DFT results

B3LYP-D4/C-PCM with no outer waters predicts that aqueous [In(C2H7NO)(H2O)4]³⁺ (octahedral, singlet, ligand bound by 1 alcohol OH and 1 amine N, protonated at coordinated alcohol O; ligand, in any protonation state: ethanolamine) has an indium–amine nitrogen bond length of 2.215 Å, a bond length from In to the ligand's alcohol OH of 2.248 Å, a shortest In–O(water) distance of 2.195 Å and a longest In–O(H2O) bond of 2.222 Å.
B3LYP-D4/C-PCM with no outer waters gives [In(CH5N)(H2O)5]³⁺(aq) (octahedral, singlet, ligand bound by 1 amine N; ligand, in any protonation state: methylamine) an indium–amine nitrogen bond length of 2.203 Å, a shortest In–O(water) distance of 2.218 Å and a longest In–O(H2O) bond of 2.226 Å.